Simulation summary

Sr2NiAuIn4 (Amm2) was studied in r²SCAN, where its n(In 5p) per atom summed over filled states equals 2.4 and its occupied In 5p band center relative to the Fermi level equals -2.56 eV.
Ag2Co3F8 (C2/m) was studied in r²SCAN+U, where its n(Ag 4d) per atom summed over filled states equals 9.9, its normalized first moment of the occupied Ag 4d projected density of states about the VBM equals -1.15 eV, its n(Co 3d) per atom summed over filled states equals 7.1, its normalized first moment of the occupied Co 3d projected density of states about the VBM equals -2.47 eV, its n(F 2p) per atom summed over filled states equals 5.7 and its normalized first moment of the occupied F 2p projected density of states about the VBM equals -4.29 eV.
CrCs3O4 (C2) was studied in r²SCAN + SOC, where its m_orb(Cr) for M ∥ b equals -0.006 μB and its mL(Cr) with the spin axis along [0.43 0 1] equals -0.010 μB.
Within r²SCAN, Zn2MnN3 (Cmc21) is found to have an average Bader volume per Zn atom of 10.4 Å3, an average Bader volume per Mn atom of 8.1 Å3 and an average Bader volume per N atom of 12.8 Å3.
H2K3NpO6 (Pccn) was studied in r²SCAN shifted to the HSE06 gap, where its zero-frequency electronic refractive index equals 1.74, its optical permittivity ε_opt equals 3.04, its index of refraction at 589 nm equals 1.78, its birefringence in the long-wavelength limit equals 0.098, its birefringence value (Δn) at λ = 589 nm equals 0.104 and its reciprocal dispersive power equals 29.
Within r²SCAN, InSc2Zn2 (Cmmm) is found to have an Im ε_inter at ħω = 3 eV of 11 and an Im ε_inter at ħω = 5 eV of 12.
Within r²SCAN+rVV10, C10H11NO2 (P2_1) is found to have a shear modulus G of 6.6 GPa, a modulus of elasticity in tension of 17.0 GPa, a ν of 0.29, a calculated density of 1.42 g/cc, a bulk modulus of elasticity of 13.7 GPa and an A^U of 0.84.
Within HSE06, Cl6NaScZn (P-31c) is found to have a theoretical lowest direct bandgap of 5.33 eV and a theoretical band gap with SOC of 5.31 eV.
AmEuO6VZr (Cm) was studied in r²SCAN+U, where its unsigned on-site spin magnetic moment (Eu, w/ SOC) equals 6.46 μB, its unsigned on-site spin magnetic moment (Am, w/ SOC) equals 5.57 μB, its unsigned on-site spin magnetic moment (V, w/ SOC) equals 1.52 μB and its total ms (with SOC) equals 14.82 μB per formula unit.
MgMnS4Sn (Imma) was studied in r²SCAN, where its theoretical band gap with SOC equals 0.00 eV.
CoPt2Cu (R-3m) was studied in r²SCAN, where its theoretical band gap with SOC equals 0.00 eV.
LaSc4Se6 (Cmcm) was studied in r²SCAN, where its density of states at the Fermi level equals 0.41 per eV per atom.